Calculated properties

V3Hg (Pm-3n) was studied in SevenNet-0 (machine-learned potential), where its volume equals 15.6 Å³ per atom.